Fe5Rh(100) slab in C2/m, 8.6 Å film by HSE06 hybrid DFT -> calculated energy band gap 0.0 eV
Rb2ZrBrCl5 in I4mm by HSE06 hybrid DFT -> calculated energy band gap 4.6 eV
KRbTiBrCl5 in Imm2 by r²SCANh -> calculated energy band gap 3.0 eV
WSeTe in C2/m, freestanding sheet, 2 layers by HSE06+D3(BJ) -> calculated energy band gap 0.0 eV
Pt2Ni5(100) slab in C2/m, 7.9 Å film by PBEsol+DMFT -> calculated energy band gap 0.0 eV
Pd6Te5S in R32 by DFT (PBEsol) -> calculated energy band gap 0.0 eV
Pd3NiSb8 in R-3, (0001) surface, 7.4 Å film by OFR2 -> calculated energy band gap 0.0 eV
Sc5Ru4In in P4/mmm by r²SCAN+SOC -> calculated energy band gap 0.0 eV
CaAgCuSi2 in I-4m2 by DFT (PBEsol) -> calculated energy band gap 0.0 eV
HfZrBi(110) slab in I4mm, 13.2 Å film by HISS -> calculated energy band gap 0.0 eV
HfV3C4 in R-3m by HSE06 hybrid DFT -> calculated energy band gap 0.0 eV
MoCo2Ni(100) slab in I-4m2, 7.1 Å film by r2SCAN meta-GGA -> calculated energy band gap 0.0 eV
LaYPd2In4 in Amm2, (010) surface, 4.6 Å film by HSE06 hybrid DFT -> calculated energy band gap 0.0 eV
Pt2ZnGa2, (100) film, about 14 Å thick (on the ordered crystal's own axes), with In for the outermost Ga by HSE06 hybrid DFT -> calculated energy band gap 0.0 eV
Zr2S(11-20) slab in P-3m1, 10.6 Å film by HISS -> calculated energy band gap 0.0 eV
Pb4GeTe5(110) slab in I4, 14.2 Å film by DFT (PBEsol) -> calculated energy band gap 1.0 eV